Simulation summary

* Ca2 Ga3 Rh4 Zn1 (space group P-4m2): r²SCAN elastic shear modulus 31.6 GPa, modulus of elasticity in tension 86.8 GPa, Poisson's ratio ν 0.37, density ρ 7.08 g/cm^3, bulk modulus B 113 GPa, A^U 0.26
* Co1 La5 O16 Re3 (space group P-1): r²SCAN+U elastic shear modulus 59.8 GPa, modulus of elasticity in tension 159 GPa, Poisson's ratio ν 0.33, density ρ 8.05 g/cm^3, bulk modulus B 150 GPa, A^U 0.31
* Pt1 Sc2 Sn2 (space group C2/m): r²SCAN elastic shear modulus 37.2 GPa, modulus of elasticity in tension 98.8 GPa, Poisson's ratio ν 0.33, density ρ 8.02 g/cm^3, bulk modulus B 95.0 GPa, A^U 0.81
* SrBiTaO6 (space group P-31c): r²SCAN elastic shear modulus 39.2 GPa, modulus of elasticity in tension 103 GPa, Poisson's ratio ν 0.31, density ρ 6.92 g/cm^3, bulk modulus B 77.6 GPa, A^U 1.2
* Y2CoSi (space group Amm2): r²SCAN elastic shear modulus 39.9 GPa, modulus of elasticity in tension 101 GPa, Poisson's ratio ν 0.27, density ρ 5.07 g/cm^3, bulk modulus B 72.2 GPa, A^U 0.62
* B3 Li1 S6 Sr1 (space group Cc): r²SCAN elastic shear modulus 11.0 GPa, modulus of elasticity in tension 28.9 GPa, Poisson's ratio ν 0.31, density ρ 2.28 g/cm^3, bulk modulus B 23.5 GPa, A^U 1.7
* As2 Rh1 Si3 (space group P1): r²SCAN elastic shear modulus 75.4 GPa, modulus of elasticity in tension 185 GPa, Poisson's ratio ν 0.23, density ρ 5.18 g/cm^3, bulk modulus B 112 GPa, A^U 0.80
* Al1 Ca1 F1 O4 Sr2 (space group Fmmm): r²SCAN elastic shear modulus 67.6 GPa, modulus of elasticity in tension 167 GPa, Poisson's ratio ν 0.24, density ρ 4.48 g/cm^3, bulk modulus B 105 GPa, A^U 0.12
* Li2 Mn1 O7 P2 (space group P2_1/c): r²SCAN+U elastic shear modulus 39.9 GPa, modulus of elasticity in tension 102 GPa, Poisson's ratio ν 0.28, density ρ 3.03 g/cm^3, bulk modulus B 76.4 GPa, A^U 0.11
* C1 N2 O1 Sr2 (space group R-3m): r²SCAN elastic shear modulus 17.7 GPa, modulus of elasticity in tension 49.3 GPa, Poisson's ratio ν 0.39, density ρ 3.79 g/cm^3, bulk modulus B 73.4 GPa, A^U 4.7
* Hf1 N2 Zn1 (space group P3m1): r²SCAN elastic shear modulus 93.7 GPa, modulus of elasticity in tension 243 GPa, Poisson's ratio ν 0.30, density ρ 9.37 g/cm^3, bulk modulus B 200 GPa, A^U 0.90
* BaCoGa2 (space group Cmcm): r²SCAN elastic shear modulus 26.3 GPa, modulus of elasticity in tension 66.7 GPa, Poisson's ratio ν 0.27, density ρ 6.14 g/cm^3, bulk modulus B 46.8 GPa, A^U 0.64